Computed values

Formula & Case & Theory & Remark & Result \\
\hline
Al-substituting Sn at the [001] symmetric tilt Σ5 (310) grain boundary in CsCl-type RhAl & 0.84 nm² per solute atom & RPBE & not checked against measurements & Rice-Wang change in work of separation per solute atom, solute at its most stable site on either fracture surface (negative if embrittling) -0.82 eV \\
Sn at the coincidence interface of Mo(110) with bcc Ta(110) & one solute atom per 0.63 nm², matched at 9:8 surface cells, rotated by 19.5°, Ta strained by 1.1% and 1.1% & GGA-PBEsol & the same calculation in r2SCAN missed its lab check; an idealized interface, with no sites tried inside the Ta; an atom of the conductor has entered the other material & Rice-Wang ΔW$_{sep}$ per solute, solute retained on the cleaved Ta surface (< 0 embrittling) -2.51 eV \\
Mo on the Al sublattice at the Σ5 (310)[001] symmetric tilt GB of θ-phase CuAl$_{2}$ & 0.91 nm² per solute atom & RPBE & not checked against measurements & free-surface minus interface segregation energy per solute atom (Rice-Wang, negative = embrittling), with the solute at its as-cleaved surface site 0.75 eV \\
Sb_Si at the NiSi$_{2}$(111) (Si-terminated)/TaN(0001) (WC-type, Ta-terminated) coincidence interface & A = 0.88 nm² per solute, coincidence lattice of 7:12 surface meshes, azimuthal rotation 10.9°, TaN strained by -1% and -1% & RPBE & the same calculation in r2SCAN missed its lab check; an idealized interface, with no sites tried inside the TaN; the conductor would break within itself first & ΔW$_{sep}$ per solute atom (Rice-Wang), solute on the TaN fracture surface, negative for embrittlement -2.05 eV \\
hafnium solute at the Σ11[1$\bar{1}$0](113) symmetrical tilt grain boundary in face-centered cubic iridium & 0.86 nm² per solute atom & r²SCAN & only its sign was checked against measurements & free-surface minus interface segregation energy per solute atom (Rice-Wang, negative = embrittling), with the solute at its as-cleaved surface site 0.05 eV; change in work of separation per unit area (solute left in its as-cleaved position) 0.01 J/m² \\
Mg at the coincidence interface of Mo(110) with TiN(001) & one solute atom per 0.84 nm², matched at 12:10 surface cells, rotated by 26.2°, TiN strained by -1.9% and -4.1% & GGA-PBEsol & the same calculation in r2SCAN missed its lab check; an idealized interface, with no sites tried inside the TiN; the fracture surfaces are metastable & Rice-Wang ΔW$_{sep}$ per solute, solute retained on the cleaved Mo surface (< 0 embrittling) -1.38 eV \\
Ca at the Σ5 (210)[001] symmetric tilt grain boundary in bcc Mo & one solute atom per 0.89 nm² & RPBE & only its sign in r2SCAN was checked against measurements & Rice-Wang change in work of separation per solute atom, solute at its most stable site on either fracture surface (negative if embrittling) -3.03 eV \\
C in an interstitial site at the Si-terminated CoSi$_{2}$(111)–Ru(0001) coincidence boundary & one solute atom per 0.86 nm², with Ru strained 2% and 2% to fit a 7:13 surface-cell match at 5.2° rotation & GGA-PBEsol & the same calculation in r2SCAN missed its lab check; an idealized interface, with no sites tried inside the Ru; it's nearly two separate defects in one place; the conductor would break within itself first & ΔW$_{sep}$ per solute atom (Rice-Wang), solute on the CoSi$_{2}$ fracture surface, negative for embrittlement 1.03 eV \\